Calculated properties

r2SCAN gives La₂CoGa (space group P2₁/m) an elastic constant C44 of 14.0 GPa, an elastic constant C55 of 18.8 GPa, an elastic constant C66 of 3.9 GPa, an elastic constant C15 of 11.2 GPa, an elastic constant C25 of 1.7 GPa and an elastic constant C35 of -2.0 GPa.
r2SCAN gives La₂MgAu₃Ge₄ (space group P4̄m2) a plasma frequency of 3.73 eV, an RMS Fermi velocity of 5.78 ×10⁵ m/s, a product of electrical resistivity ρ and carrier mean free path λ of 22.7 ×10⁻¹⁶ Ω m², an ωp,min of 2.45 eV, an ωp,max of 4.23 eV and a ρλ product along the best axis of 18.2 ×10⁻¹⁶ Ω m².
r2SCAN predicts that HfZr4N6 (space group Cmcm) has a reflectivity (450 nm) of 23 %, a reflectivity (550 nm) of 15 %, a reflectivity (633 nm) of 21 % and a reflectivity (650 nm) of 26 %.
r2SCAN predicts that Pd₃Te (space group I4̄) (remark: metallic, and in good metals electrons carry most of the heat) has a Pugh's ratio B/G of 11.7, a longitudinal sound velocity of 3.76 km/s, a shear wave velocity of 1.04 km/s, an average speed of sound of 1.19 km/s, a TD of 136 K and a κ_min of 0.48 W/m-K.
r²SCAN shifted to the HSE06 gap gives Sr₂CdZrS₅ (space group Cmc2₁) a na(589 nm) of 2.83, a refractive index nb at 589 nm of 2.69 and a refractive index along the c axis at 589 nm of 2.58.
r²SCAN+rVV10 shifted to the HSE06 gap predicts that Sr₂ScAlTe₅ (space group Cmc2₁) has a na(589 nm) of 3.29, a refractive index nb at 589 nm of 3.01 and a refractive index along the c axis at 589 nm of 3.14.
r2SCAN gives Sc₈FeAl₂ (space group C2/m) a Bader volume averaged over Sc sites of 16.9 Å3, a Bader volume averaged over Fe sites of 30.3 Å3 and a Bader volume averaged over Al sites of 35.1 Å3.
r2SCAN predicts that FeCoNi4 (space group P21/m) has a net magnetic moment μ of 1.26 μB per atom.
r2SCAN predicts that Ti6Al2Ge (space group P-62m) has a Ti-3d N(EF) per eV per Ti atom of 1.00, an Al-3p N(EF) per eV per Al atom of 0.18, a Ge-4s N(EF) per eV per Ge atom of 0.008 and a Ge-4p N(EF) per eV per Ge atom of 0.065.
r2SCAN predicts that La₂Ni₄AlGe₃ (space group P4̄m2) has a g(EF) of 0.68 per eV per atom.
r2SCAN gives YMg₂Si₂ (space group I4/mmm) a zz component of the Y electric-field-gradient tensor in its principal axis system of 1.00 ×10²¹ V/m², an Y quadrupolar asymmetry parameter ηQ of 0.00, a zz component of the Mg electric-field-gradient tensor in its principal axis system of -0.42 ×10²¹ V/m², a Mg quadrupolar asymmetry parameter ηQ of 0.00, a magnitude of the Mg quadrupole coupling constant of 2.03 MHz and a maximum magnesium nuclear quadrupole resonance (NQR) frequency of 0.609 MHz.
r2SCAN gives AgAu6Zn4 (space group I-42m) an unscreened intraband plasma energy of 5.45 eV, a localised surface plasmon Q factor (−ε1/ε2) for 633 nm light of 1.6, a solar absorptivity of the opaque material of 18 %, a daylight transmittance of a 10 nm film of 25 %, a spectral width of the hyperbolic regime of 0.00 eV and a mean imaginary part of the interband dielectric function from 800 to 2500 nm of 85.